Calculated properties

According to HSE06 ΔSCF on r2SCAN+rVV10 geometries, a C atom (bonded to H, 2 C and Hf; one of 5 alike) of intact adsorbed HfCp(NMe2)3 on clean m-HfO2(-111) (coverage 0.76 per nm²) (remark: not checked against measurements) has a shift in carbon 1s binding energy from that of carbon bonded to H, 2 C and Hf in gaseous cyclopentadienyltris(dimethylamido)hafnium of -0.21 eV.
At the HSE06 ΔSCF on r2SCAN+rVV10 geometries level, a C atom (in C7H11HfN; bonded to 3 H and N; one of 2 alike) of the adsorbed product of the step O-H* + O-Hf(C5H5)(NMe2)2* → (O)2Hf(C5H5)(NMe2)* + HNMe2 (earlier: HfCp(NMe2)3 binds at O-H and loses NMe2 as HNMe2) on amorphous SiO2 with 4.1 OH per nm² (coverage 0.69 per nm²) (remark: not checked against measurements; one small patch, and a learned potential made the glass; the surface is metastable, as it has a lower form; the product may have lower forms) shows a XPS C 1s chemical shift referenced to C bonded to 3 H and one N in gaseous tris(dimethylamido)cyclopentadienylhafnium of 0.51 eV.
According to PBEsol ΔSCF on r2SCAN+rVV10 geometries, a C atom (bonded to 3 H and C; one of 2 alike) of intact adsorbed iPrOH on bare Ir(111) surface (coverage 0.98 per nm²) (remark: not checked against measurements) has a core-level C 1s binding-energy shift (relative to C bonded to 3 H and C in gaseous iPrOH, after adding the adsorbate-free surface's work function) of -0.67 eV.
At the r2SCAN ΔSCF on r2SCAN+rVV10 geometries level, a C atom (bonded to 2 H, O and C) of intact adsorbed SiMe3(OEt) on amorphous Al2O3 surface with OH at an areal density of 7.2 nm⁻² (coverage 0.90 per nm²) (remark: not checked against measurements; one small patch, and a learned potential made the glass; the surface is metastable, as it has a lower form) shows a core-level C 1s binding-energy shift (relative to C bonded to 2 H, O and C in gaseous SiMe3(OEt)) of 0.30 eV, an initial-state part of the C 1s shift (relative to C bonded to 2 H, O and C in gaseous SiMe3(OEt)) of 1.26 eV and a final-state (screening) part of the C 1s shift (relative to C bonded to 2 H, O and C in gaseous SiMe3(OEt)) of -0.96 eV.
At the RPBE ΔSCF on r2SCAN+rVV10 geometries level, a C atom (in C13H17HfO; bonded to H, 2 C and Hf, and to Ru of the surface; one of 2 alike) of reacted Hf(MeCp)2Me(OMe) (split into C13H17HfO (on Ru) and CH3 (on Ru)) on bare Ru(0001) surface (coverage 0.63 per nm²) (remark: not checked against measurements; other products may be lower) shows a core-level C 1s binding-energy shift (relative to C bonded to H, 2 C and Hf in gaseous Hf(MeCp)2Me(OMe), 1.41, 1.42 and 2.54 Å from its heavy neighbours, after adding the adsorbate-free surface's work function) of -0.19 eV.
At the r2SCAN ΔSCF on r2SCAN+rVV10 geometries level, a C atom (in C8H10O2Ru; bonded to O and Ru, and to 3 Mo of the surface; one of 2 alike) of reacted tricarbonyl(2,3-dimethylbutadiene)ruthenium (split into C8H10O2Ru (on Mo) and CO (on Mo)) on bare Mo(110) surface (coverage 0.89 per nm²) (remark: not checked against measurements; other products may be lower) shows a C 1s core-level shift (work function of the adsorbate-free surface added) with respect to C bound to O and Ru in gaseous Ru(dmbd)(CO)3 of -3.88 eV, an initial-state part of the C 1s shift (relative to C bonded to O and Ru in gaseous Ru(dmbd)(CO)3, after adding the adsorbate-free surface's work function) of -0.37 eV and a final-state (screening) part of the C 1s shift (relative to C bonded to O and Ru in gaseous Ru(dmbd)(CO)3, after adding the adsorbate-free surface's work function) of -3.51 eV.
According to PBEsol ΔSCF on r2SCAN+rVV10 geometries, a C atom (in C9H17HfN2; bonded to H, 2 C and Hf; one of 5 alike) of the adsorbed product of the step Si-H* + HfCp(NMe2)3 → Si-Hf(C5H5)(NMe2)2* + HNMe2 on Si(100)-(2×1) with two H atoms per dimer, one at each end (coverage 0.85 per nm²) (remark: not checked against measurements; the product may have lower forms) has a shift in carbon 1s binding energy from that of carbon bonded to H, 2 C and Hf in gaseous cyclopentadienyltris(dimethylamido)hafnium of -0.33 eV.
According to r2SCAN ΔSCF on r2SCAN+rVV10 geometries, a C atom (bonded to 3 H and C) of intact adsorbed acetylacetone (enol) on bare, unpassivated (110) RuAl (coverage 1.00 per nm²) (remark: not checked against measurements) has a core-level C 1s binding-energy shift (relative to C bonded to 3 H and C in gaseous Hacac, 1.49 Å from its heavy neighbour, after adding the adsorbate-free surface's work function) of -1.61 eV, an initial-state part of the C 1s shift (relative to C bonded to 3 H and C in gaseous Hacac, 1.49 Å from its heavy neighbour, after adding the adsorbate-free surface's work function) of 1.05 eV and a final-state (screening) part of the C 1s shift (relative to C bonded to 3 H and C in gaseous Hacac, 1.49 Å from its heavy neighbour, after adding the adsorbate-free surface's work function) of -2.66 eV.